First-principles data

Compound  Space group  System  Method  Result
cubic GeHf  Fm-3m, cubic  -  DFT-PBEsol  Γ-point frequency of the computational cell's topmost phonon branch 228.1 cm⁻¹; Poisson's ratio from the Hill-averaged bulk and shear moduli 0.335; longitudinal wave speed cL in a polycrystal 4.189 km/s; S-wave velocity of the polycrystalline material 2.088 km/s; Debye temperature from elastic constants 260.1 K
tetragonal Cd4Po2SSe  I-4, tetragonal  -  vdW-DF2  Γ-point frequency of the computational cell's topmost phonon branch 214.8 cm⁻¹; mixing enthalpy with respect to I-42d Cd2SPo and I-42d Cd2SePo 0.582 meV per atom
monoclinic CdHg3SeTe3  Cm, monoclinic  -  DFT-r2SCAN  Γ-point frequency of the computational cell's topmost phonon branch 169.5 cm⁻¹; mixing enthalpy with respect to I-42m CdHg3Se4 and I-42m CdHg3Te4 5.681 meV per atom
monoclinic Cl3Cu  C2/m, monoclinic  under uniaxial strain of -3.6% in the [001] direction  r²SCAN+D3(BJ)  Γ-point frequency of the computational cell's topmost phonon branch 300.9 cm⁻¹; maximum local spin moment 0.778 μB; E(ε) − E(0) 2.245 meV per atom; axial stress under uniaxial loading (tensile positive) -0.964 GPa
PbCdSn2Te4  Pmmm  -  DFT-r2SCAN  Γ-point frequency of the computational cell's topmost phonon branch 115.9 cm⁻¹
SnPtS3Te  Pm  -  HSE06+D3(BJ)  Γ-point frequency of the computational cell's topmost phonon branch 348.0 cm⁻¹
Ba8SiGe3O16  Pm  -  DFT-r2SCAN  Γ-point frequency of the computational cell's topmost phonon branch 903.1 cm⁻¹; mixing enthalpy with respect to Pnma Ba2SiO4 and Pnma Ba2GeO4 1.940 meV per atom
monoclinic Br2ClCs3H3Rb3  Cm, monoclinic  -  DFT-r2SCAN  Γ-point frequency of the computational cell's topmost phonon branch 546.9 cm⁻¹; mixing enthalpy with respect to R3m CsRbHCl and R3m CsRbHBr 1.295 meV per atom
orthorhombic Ge2N2O  Cmc21, orthorhombic  -  DFT-PBEsol  Γ-point frequency of the computational cell's topmost phonon branch 881.1 cm⁻¹
monoclinic PbS3SeSn2Zn  Cm, monoclinic  -  DFT-HSE06  Γ-point frequency of the computational cell's topmost phonon branch 312.5 cm⁻¹; mixing enthalpy with respect to Cm PbSn2ZnS4 and Cm PbSn2ZnSe4 0.150 meV per atom
monoclinic BiNa2SeTe3Y  Pm, monoclinic  -  DFT-r2SCAN  Γ-point frequency of the computational cell's topmost phonon branch 181.2 cm⁻¹; mixing enthalpy with respect to P2/m Na2YBiSe4 and P2/m Na2YBiTe4 5.136 meV per atom
tetragonal AsPRh2Zr2  P-4m2, tetragonal  -  r²SCAN+D3(BJ)-ATM  Γ-point frequency of the computational cell's topmost phonon branch 296.8 cm⁻¹
tetragonal HfO6Sr2Zr  I4/m, tetragonal  -  DFT-PBEsol  Γ-point frequency of the computational cell's topmost phonon branch 807.4 cm⁻¹
orthorhombic N3P3Rb2  Fmmm, orthorhombic  -  DFT-r2SCAN  Γ-point frequency of the computational cell's topmost phonon branch 1405 cm⁻¹
monoclinic La2NaO3S3Ta  Pc, monoclinic  -  DFT-PBEsol  Γ-point frequency of the computational cell's topmost phonon branch 638.7 cm⁻¹
cubic Li8PoTe3  Pm-3m, cubic  -  DFT-HSE06  Γ-point frequency of the computational cell's topmost phonon branch 394.2 cm⁻¹; mixing enthalpy with respect to Fm-3m Li2Po and Fm-3m Li2Te 1.596 meV per atom